t-phase HfO2 (P42/nmc) with 6.25% Er (cation-site basis) and 1.56% compensating O vacancies (O-site basis), clamped to the polar phase's (111) plane at 0% biaxial strain, in its own lowest orientation, one quasi-random Hf30Er2O63 cell by r2SCAN+rVV10 (remark: the tetragonal cell is distorted, and is tetragonal only on average) -> mean Born effective charge of Er 3.96 e, mean Born effective charge of Hf 5.21 e, mean Born effective charge of O -2.61 e
monoclinic (P21/c) ZrO2 with Er on 6.25% of the cation sites and compensating vacancies on 1.56% of the O sites, clamped to the polar phase's (001) plane at -2% biaxial strain, in its own lowest orientation, one quasi-random Zr30Er2O63 cell by r2SCAN+rVV10 -> mean Born effective charge of Er 3.90 e, mean Born effective charge of Zr 5.28 e, mean Born effective charge of O -2.64 e